a two-atom system of uncharged Ge and Ta in free space (lowest electronic state found, relative to the separate atoms) was studied in scalar-relativistic LDA (remark: not checked against measurements; lacks spin-orbit coupling, which matters here), where its interaction energy (1 Å apart) equals 172.7 eV, its interaction energy (1.1 Å apart) equals 107.7 eV, its interaction energy (1.2 Å apart) equals 67.44 eV, its interaction energy (1.3 Å apart) equals 42.21 eV, its interaction energy (1.4 Å apart) equals 26.24 eV and its interaction energy (1.5 Å apart) equals 15.91 eV.

Within scalar-relativistic Hartree-Fock, a two-atom system of uncharged Mg and Ti in free space (lowest electronic state found, relative to the separate atoms) (remark: not checked against measurements) is found to have an interaction energy (0.15 Å apart) of 9360.8 eV, an interaction energy (0.2 Å apart) of 5359.4 eV, an interaction energy (0.25 Å apart) of 3364.9 eV, an interaction energy (0.3 Å apart) of 2285.1 eV, an interaction energy (0.35 Å apart) of 1632.2 eV and an interaction energy (0.4 Å apart) of 1148.3 eV.

a two-atom system of uncharged Si and Ta in free space (lowest electronic state found, relative to the separate atoms) was studied in scalar-relativistic r²SCAN (remark: not checked against measurements), where its interaction energy (0.6 Å apart) equals 791.4 eV, its interaction energy (0.7 Å apart) equals 464.6 eV and its interaction energy (0.8 Å apart) equals 289.6 eV.

Within scalar-relativistic LDA, an isolated pair of neutral Sc and Tl atoms (lowest electronic state found, relative to the separate atoms) (remark: not checked against measurements; lacks spin-orbit coupling, which matters here) is found to have an interaction energy (1.6 Å apart) of 16.15 eV, an interaction energy (1.8 Å apart) of 6.627 eV, an interaction energy (2 Å apart) of 2.112 eV, an interaction energy (2.2 Å apart) of -0.119 eV, an interaction energy (2.4 Å apart) of -1.293 eV and an interaction energy (2.6 Å apart) of -1.796 eV.

an isolated pair of neutral Be and F atoms (lowest electronic state found, relative to the separate atoms) was studied in scalar-relativistic r²SCAN (remark: not checked against measurements), where its interaction energy (0.05 Å apart) equals 7543.7 eV, its interaction energy (0.07 Å apart) equals 4846.5 eV, its interaction energy (0.1 Å apart) equals 2927.1 eV, its interaction energy (0.125 Å apart) equals 2075.7 eV, its interaction energy (0.15 Å apart) equals 1531.6 eV and its interaction energy (0.2 Å apart) equals 899.4 eV.

Within scalar-relativistic r²SCAN, a two-atom system of uncharged Cd and Ta in free space (lowest electronic state found, relative to the separate atoms) (remark: not checked against measurements; lacks spin-orbit coupling, which matters here) is found to have an interaction energy (1.8 Å apart) of 9.239 eV, an interaction energy (2 Å apart) of 3.919 eV, an interaction energy (2.2 Å apart) of 1.394 eV, an interaction energy (2.4 Å apart) of 0.231 eV, an interaction energy (2.6 Å apart) of -0.292 eV and an interaction energy (2.8 Å apart) of -0.429 eV.

a two-atom system of uncharged F and Tl in free space (lowest electronic state found, relative to the separate atoms) was studied in scalar-relativistic r²SCAN (remark: not checked against measurements; lacks spin-orbit coupling, which matters here), where its interaction energy (1.5 Å apart) equals 2.712 eV, its interaction energy (1.6 Å apart) equals -0.814 eV and its interaction energy (1.8 Å apart) equals -4.190 eV.

Within scalar-relativistic MP2, an isolated pair of neutral La and Ta atoms (lowest electronic state found, relative to the separate atoms) (remark: not checked against measurements; lacks spin-orbit coupling, which matters here; far from CCSD(T), as second order isn't enough) is found to have an interaction energy (1.6 Å apart) of 17.74 eV and an interaction energy (1.8 Å apart) of 3.852 eV.

an isolated pair of neutral Y and Ag atoms (lowest electronic state found, relative to the separate atoms) was studied in scalar-relativistic r²SCAN (remark: not checked against measurements), where its interaction energy (2.2 Å apart) equals -0.359 eV and its interaction energy (2.4 Å apart) equals -1.306 eV.

Within scalar-relativistic MP2, a two-atom system of uncharged H and Ar in free space (lowest electronic state found, relative to the separate atoms) (remark: not checked against measurements) is found to have an interaction energy (2 Å apart) of 0.436 eV, an interaction energy (2.2 Å apart) of 0.238 eV, an interaction energy (2.4 Å apart) of 0.124 eV and an interaction energy (2.6 Å apart) of 0.060 eV.

a two-atom system of uncharged K and Te in free space (lowest electronic state found, relative to the separate atoms) was studied in scalar-relativistic PBE0 (remark: not checked against measurements), where its interaction energy (2 Å apart) equals 3.755 eV, its interaction energy (2.2 Å apart) equals 0.861 eV, its interaction energy (2.4 Å apart) equals -0.694 eV and its interaction energy (2.6 Å apart) equals -1.481 eV.

Within scalar-relativistic PBE0, a two-atom system of uncharged Ne and Ba in free space (lowest electronic state found, relative to the separate atoms) (remark: not checked against measurements) is found to have an interaction energy (0.6 Å apart) of 622.1 eV, an interaction energy (0.7 Å apart) of 384.5 eV, an interaction energy (0.8 Å apart) of 235.9 eV, an interaction energy (0.9 Å apart) of 145.8 eV, an interaction energy (1 Å apart) of 92.59 eV and an interaction energy (1.1 Å apart) of 60.86 eV.

an isolated pair of neutral He and Ca atoms (lowest electronic state found, relative to the separate atoms) was studied in scalar-relativistic PBE0 (remark: not checked against measurements), where its interaction energy (2 Å apart) equals 0.762 eV, its interaction energy (2.2 Å apart) equals 0.536 eV, its interaction energy (2.4 Å apart) equals 0.391 eV, its interaction energy (2.6 Å apart) equals 0.284 eV, its interaction energy (2.8 Å apart) equals 0.202 eV and its interaction energy (3 Å apart) equals 0.139 eV.

Within scalar-relativistic Hartree-Fock, a two-atom system of uncharged Se and Os in free space (lowest electronic state found, relative to the separate atoms) (remark: not checked against measurements; lacks spin-orbit coupling, which matters here) is found to have an interaction energy (1.1 Å apart) of 132.0 eV, an interaction energy (1.2 Å apart) of 83.95 eV, an interaction energy (1.3 Å apart) of 53.06 eV, an interaction energy (1.4 Å apart) of 33.43 eV, an interaction energy (1.5 Å apart) of 20.89 eV and an interaction energy (1.6 Å apart) of 12.60 eV.

Within scalar-relativistic LDA, an isolated pair of neutral Be and Tl atoms (lowest electronic state found, relative to the separate atoms) (remark: not checked against measurements; lacks spin-orbit coupling, which matters here) is found to have an interaction energy (1.3 Å apart) of 13.90 eV, an interaction energy (1.4 Å apart) of 9.166 eV, an interaction energy (1.5 Å apart) of 5.953 eV, an interaction energy (1.6 Å apart) of 3.775 eV, an interaction energy (1.8 Å apart) of 1.145 eV and an interaction energy (2 Å apart) of -0.233 eV.

Within scalar-relativistic MP2, a two-atom system of uncharged Zr and Xe in free space (lowest electronic state found, relative to the separate atoms) (remark: not checked against measurements) is found to have an interaction energy (1.4 Å apart) of 65.18 eV, an interaction energy (1.5 Å apart) of 45.32 eV, an interaction energy (1.6 Å apart) of 31.68 eV, an interaction energy (1.8 Å apart) of 15.66 eV, an interaction energy (2 Å apart) of 7.535 eV and an interaction energy (2.2 Å apart) of 3.710 eV.

Within scalar-relativistic MP2, a two-atom system of uncharged V and Lu in free space (lowest electronic state found, relative to the separate atoms) (remark: not checked against measurements) is found to have an interaction energy (0.8 Å apart) of 347.6 eV, an interaction energy (0.9 Å apart) of 198.7 eV, an interaction energy (1 Å apart) of 116.4 eV, an interaction energy (1.1 Å apart) of 69.36 eV, an interaction energy (2 Å apart) of -0.439 eV and an interaction energy (2.2 Å apart) of -0.696 eV.

a two-atom system of uncharged Ga and In in free space (lowest electronic state found, relative to the separate atoms) was studied in scalar-relativistic Hartree-Fock (remark: not checked against measurements), where its interaction energy (1.3 Å apart) equals 45.12 eV, its interaction energy (1.4 Å apart) equals 29.66 eV, its interaction energy (1.5 Å apart) equals 19.74 eV, its interaction energy (1.6 Å apart) equals 13.22 eV, its interaction energy (1.8 Å apart) equals 5.840 eV and its interaction energy (2 Å apart) equals 2.342 eV.

Within scalar-relativistic PBE0, a two-atom system of uncharged Na and In in free space (lowest electronic state found, relative to the separate atoms) (remark: not checked against measurements) is found to have an interaction energy (0.2 Å apart) of 9774.8 eV, an interaction energy (0.25 Å apart) of 6007.9 eV, an interaction energy (0.3 Å apart) of 3958.5 eV, an interaction energy (0.35 Å apart) of 2761.6 eV, an interaction energy (0.4 Å apart) of 1981.0 eV and an interaction energy (0.45 Å apart) of 1431.5 eV.

Within scalar-relativistic LDA, a two-atom system of uncharged Ca and Se in free space (lowest electronic state found, relative to the separate atoms) (remark: not checked against measurements) is found to have an interaction energy (0.25 Å apart) of 7476.2 eV, an interaction energy (0.3 Å apart) of 4857.7 eV, an interaction energy (0.35 Å apart) of 3342.6 eV, an interaction energy (0.4 Å apart) of 2401.1 eV, an interaction energy (0.45 Å apart) of 1719.3 eV and an interaction energy (0.5 Å apart) of 1233.5 eV.

Within scalar-relativistic r²SCAN, a two-atom system of uncharged Li and Tc in free space (lowest electronic state found, relative to the separate atoms) (remark: not checked against measurements; r2SCAN's free Tc atom has a configuration that isn't the lowest in CCSD(T)) is found to have an interaction energy (1.2 Å apart) of 9.807 eV, an interaction energy (1.3 Å apart) of 6.466 eV, an interaction energy (1.4 Å apart) of 4.307 eV, an interaction energy (1.5 Å apart) of 2.732 eV, an interaction energy (1.6 Å apart) of 1.714 eV and an interaction energy (1.8 Å apart) of 0.606 eV.

Within scalar-relativistic PBE0, a two-atom system of uncharged Sc and Kr in free space (lowest electronic state found, relative to the separate atoms) (remark: not checked against measurements) is found to have an interaction energy (0.6 Å apart) of 763.6 eV, an interaction energy (0.7 Å apart) of 476.8 eV, an interaction energy (0.8 Å apart) of 310.0 eV, an interaction energy (0.9 Å apart) of 203.4 eV, an interaction energy (1 Å apart) of 134.4 eV and an interaction energy (1.1 Å apart) of 91.65 eV.

a two-atom system of uncharged C and Hf in free space (lowest electronic state found, relative to the separate atoms) was studied in scalar-relativistic Hartree-Fock (remark: not checked against measurements), where its interaction energy (0.5 Å apart) equals 659.7 eV, its interaction energy (0.6 Å apart) equals 368.5 eV and its interaction energy (0.7 Å apart) equals 212.2 eV.

Within scalar-relativistic ωB97M-V, a two-atom system of uncharged Xe and Pb in free space (lowest electronic state found, relative to the separate atoms) (remark: not checked against measurements) is found to have an interaction energy (0.9 Å apart) of 615.4 eV, an interaction energy (1 Å apart) of 393.9 eV and an interaction energy (1.1 Å apart) of 256.3 eV.

Within scalar-relativistic PBE0, a two-atom system of uncharged S and Kr in free space (lowest electronic state found, relative to the separate atoms) (remark: not checked against measurements) is found to have an interaction energy (3 Å apart) of 0.096 eV and an interaction energy (3.25 Å apart) of 0.028 eV.

an isolated pair of neutral Xe and Cs atoms (lowest electronic state found, relative to the separate atoms) was studied in scalar-relativistic PBE0 (remark: not checked against measurements), where its interaction energy (3.75 Å apart) equals 0.097 eV and its interaction energy (4 Å apart) equals 0.050 eV.

Within scalar-relativistic ωB97M-V, a two-atom system of uncharged O and Te in free space (lowest electronic state found, relative to the separate atoms) (remark: not checked against measurements) is found to have an interaction energy (0.5 Å apart) of 847.6 eV, an interaction energy (0.6 Å apart) of 477.1 eV, an interaction energy (0.7 Å apart) of 283.6 eV, an interaction energy (0.8 Å apart) of 177.3 eV, an interaction energy (0.9 Å apart) of 113.4 eV and an interaction energy (1 Å apart) of 68.99 eV.

Within scalar-relativistic Hartree-Fock, a two-atom system of uncharged Cl and Cd in free space (lowest electronic state found, relative to the separate atoms) (remark: not checked against measurements) is found to have an interaction energy (1.3 Å apart) of 36.20 eV, an interaction energy (1.4 Å apart) of 23.92 eV, an interaction energy (1.5 Å apart) of 15.38 eV, an interaction energy (1.6 Å apart) of 9.456 eV, an interaction energy (1.8 Å apart) of 2.626 eV and an interaction energy (2 Å apart) of -0.370 eV.

Within scalar-relativistic ωB97M-V, an isolated pair of neutral B and F atoms (lowest electronic state found, relative to the separate atoms) (remark: not checked against measurements) is found to have an interaction energy (0.05 Å apart) of 9367.5 eV, an interaction energy (0.07 Å apart) of 6008.7 eV, an interaction energy (0.1 Å apart) of 3615.6 eV, an interaction energy (0.125 Å apart) of 2553.9 eV, an interaction energy (0.15 Å apart) of 1878.2 eV and an interaction energy (0.2 Å apart) of 1102.4 eV.

Within scalar-relativistic ωB97M-V, an isolated pair of neutral Ar and Cd atoms (lowest electronic state found, relative to the separate atoms) (remark: not checked against measurements; the basis may hold a barely bound electron too tightly) is found to have an interaction energy (0.45 Å apart) of 2096.8 eV.

a two-atom system of uncharged Mn and Ga in free space (lowest electronic state found, relative to the separate atoms) was studied in scalar-relativistic MP2 (remark: not checked against measurements; less sure, as one determinant describes the pair poorly), where its interaction energy (1.2 Å apart) equals 37.23 eV.

a two-atom system of uncharged Ca and Au in free space (lowest electronic state found, relative to the separate atoms) was studied in scalar-relativistic r²SCAN (remark: not checked against measurements), where its interaction energy (0.3 Å apart) equals 9004.4 eV, its interaction energy (0.35 Å apart) equals 6049.0 eV, its interaction energy (0.4 Å apart) equals 4170.1 eV, its interaction energy (0.45 Å apart) equals 2944.6 eV, its interaction energy (0.5 Å apart) equals 2134.9 eV and its interaction energy (0.6 Å apart) equals 1198.2 eV.